Computed values

Task: estimate the LDA result for rhombohedral lithium bismuth sulfide (LiBiS2) [R-3m] (+1.5% biaxial strain in the (0001) plane).
Answer: calculated band gap 1.10 eV

Task: estimate the HSE06 result for tetragonal NaLiCdTiO4 [I-4] (-1.5% biaxial strain in the (001) plane).
Answer: calculated band gap 4.48 eV

Task: estimate the r2SCAN result for cubic ordered Hf0.75Zr0.25O2 [P-43m].
Answer: calculated band gap 4.87 eV

Task: estimate the r2SCAN0 result for orthorhombic hafnium dioxide (HfO2) [Pca21] (-4.5% uniaxial strain along [001], other dimensions held).
Answer: calculated band gap 7.35 eV
Experiment gives unstrained HfO2 (phase not stated) a band gap of 5.6 eV.

Task: estimate the HSE06 result for tetragonal ordered YSc0.5In0.5N2 [P4/mmm] (+3% biaxial strain in the (001) plane, other dimensions held).
Answer: calculated band gap 0.32 eV

Task: estimate the HSE06 result for monoclinic In2AlAs2Bi [Cm].
Answer: calculated band gap 0.00 eV

Q: What does r2SCAN give for TlAlPAs [R3m] (on the lattice of InAlPAs)?
A: The calculated band gap is 0.53 eV.

Q: What does LDA give for monoclinic K4H2ClBr [P2/m] (+3% biaxial strain in the (001) plane)?
A: The calculated band gap is 3.15 eV.

Q: What does r2SCAN give for trigonal GeSi5 [P3m1] (-2.25% biaxial strain in the (0001) plane, other dimensions held)?
A: The calculated band gap is 0.55 eV.

Task: estimate the HISS result for tetragonal Rh-Pd-Al compound Rh2PdAl [P4/mmm].
Answer: calculated band gap 0.00 eV

Q: What does PBEsol give for monoclinic rubidium gold silver telluride (Rb2AuAgTe2) [C2/m] (on the lattice of Rb2AuAgSe2)?
A: The calculated band gap is 1.02 eV.

Q: What does r2SCAN+rVV10 give for monoclinic barium calcium platinum oxide (BaCaPtO3) [C2/m]?
A: The calculated band gap is 1.12 eV.

Task: estimate the WC result for orthorhombic Sr-Mg-Bi compound SrMg2Bi2 [Fmmm].
Answer: calculated band gap 0.00 eV

Q: What does PBEsol give for cubic Hf-Ni-Ir compound Hf2NiIr [Fm-3m]?
A: The calculated band gap is 0.00 eV.

Task: estimate the evGW@r2SCAN result for tetragonal copper cadmium tin telluride (Cu2CdSnTe4) [I-42m].
Answer: calculated band gap 0.29 eV

Q: What does PBEsol give for orthorhombic ordered CsTa0.5Nb0.5O3 [Imm2] (remark: doubtful: it relaxed to a cell whose proportions differ from the given one's by over 8%)?
A: The calculated band gap is 3.84 eV.

Q: What does r2SCAN give for tetragonal CuTl2PS2 [I-4m2]?
A: The calculated band gap is 0.00 eV.

Task: estimate the HISS result for orthorhombic Ta-Ru-Ni-Cu compound TaRuNiCu [Pmmm] (-0.8% biaxial strain in the (001) plane).
Answer: calculated band gap 0.00 eV

Q: What does DD-r2SCANH give for monoclinic sulfur(IV) oxide (SO2) [P21] (at 6 GPa)?
A: The calculated band gap is 4.94 eV.

Task: estimate the HSE06 result for trigonal ordered ZnS0.5Te0.5 [P3m1].
Answer: calculated band gap 1.31 eV
As measured, ZnS0.5Te0.5 (alloy) has a band gap of 2.36 eV.

Q: What does HSE06 give for Al2BP2As [P3m1] (+1% biaxial strain in the (0001) plane, other dimensions held)?
A: The calculated band gap is 1.83 eV.

Q: What does evGW0@r2SCAN give for trigonal cesium silver iridium chloride (Cs2AgIrCl6) [P-3m1]?
A: The calculated band gap is 4.87 eV.

Task: estimate the HSE06 result for cubic francium cesium lead fluoride (FrCsPb2F6) [Fm-3m] (-1.6% biaxial strain in the (111) plane).
Answer: calculated band gap 3.81 eV

Task: estimate the HSEsol result for rhombohedral ordered Sc0.6Ga0.2Al0.2N [R3m] (+3% uniaxial strain along [0001], other dimensions held).
Answer: calculated band gap 3.18 eV